Simulation summary

periclase (magnesium oxide), uniaxially strained by +1.6% along [001] by HSE06@PBE → calculated band-gap energy 6.39 eV [experiment: unstrained MgO (Fm-3m): band gap 7.7 eV (direct, optical)]